DFT results

CuC5N3H4S (P21, monoclinic), at p = 2 GPa | r2SCAN+D3(BJ) (remark: doubtful) | electron effective mass m*: 3.71 mₑ
3C-SiC (F-43m), +3.6% shear strain between [001] and [110] | GFN1-xTB (tight binding) (remark: doubtful) | electron effective mass m*: 0.43 mₑ; vs experiment: unstrained SiC (zincblende, F-43m): electron mass 0.31 m_e
HfZrO4 (P21/m), -1% biaxial strain in the (001) plane | DFT (PBE) | electron effective mass m*: 0.81 mₑ
AlGaInN3 (Imm2, orthorhombic) | DFT (PBE) (remark: doubtful) | electron effective mass m*: 0.26 mₑ
ordered InCl0.5Br0.5 (Amm2, orthorhombic) | DFT (PBEsol) | electron effective mass m*: 0.20 mₑ
SnZrSi2O8 (Immm, orthorhombic) | DFT (PBEsol) | electron effective mass m*: 0.36 mₑ
2H-tungsten diselenide | PBE+D3(BJ) | electron effective mass m*: 0.45 mₑ
Ag5PS4Cl2 (Amm2, orthorhombic), +0.8% isotropic strain within the (010) plane | GLLB-SC | electron effective mass m*: 0.25 mₑ
Ga3AlB2N6 (Cm) | r2SCAN+D3(BJ) | electron effective mass m*: 0.37 mₑ
Cd7SeSTe5 (Cm, monoclinic), same cell size and shape as Hg7SeSTe5 | WC | electron effective mass m*: 0.06 mₑ
Zn2CdS3 (P3m1, trigonal), -1.6% isotropic strain within the (0001) plane | DFT (PBEsol) | electron effective mass m*: 0.15 mₑ
ScB2N3 (Amm2), on the lattice of AlB2N3 | rev-vdW-DF2 | electron effective mass m*: 0.55 mₑ
ordered In0.625Sc0.375N (P-4, tetragonal) | DFT (PBEsol) | electron effective mass m*: 0.31 mₑ
ordered Cd0.75Zn0.25Se (P21, monoclinic), uniaxially strained by +1.5% along [001] | DFT (PBE) | electron effective mass m*: 0.08 mₑ
SrLi4Se2Br2 (P4/mmm, tetragonal), uniaxially strained by +1.5% along [110] | DFT (PBE) (remark: doubtful) | electron effective mass m*: 0.45 mₑ
ordered Si0.5Ge0.5 (I-4m2, tetragonal) | GLLB-SC | electron effective mass m*: 0.27 mₑ
SnHfS4 (P-3m1, trigonal) | PBE+D3(BJ) | electron effective mass m*: 0.45 mₑ
alpha-cristobalite silica | r2SCAN+rVV10 | electron effective mass m*: 0.51 mₑ; vs experiment: SiO2 (amorphous): electron mass 0.5 m_e (film, tunnelling effective mass, thermally grown thin oxide, Fowler-Nordheim tunnelling)
ordered Ga0.4Al0.6Sb (Imm2, orthorhombic), -0.75% isotropic strain within the (100) plane | DFT-LDA (remark: doubtful) | electron effective mass m*: 0.15 mₑ
Na6Cl5I (Cmmm, orthorhombic), +1.5% isotropic strain within the (001) plane | DFT (PBE) | electron effective mass m*: 0.37 mₑ
SnTi2Ba3O9 (Cmmm, orthorhombic), at p = 10 GPa | MS2 | electron effective mass m*: 1.89 mₑ
B1 lithium chloride, at p = 12 GPa | PW91 | electron effective mass m*: 0.28 mₑ
Na5RbS6 (Amm2, orthorhombic), -1.5% isotropic strain within the (010) plane | WC | electron effective mass m*: 0.34 mₑ
cubic BaTiO3 (Pm-3m) | DFT (PBE) | electron effective mass m*: 0.60 mₑ; vs experiment: BaTiO3 (phase not stated): electron mass 10 m_e (smallest effective mass, slightly oxygen-deficient)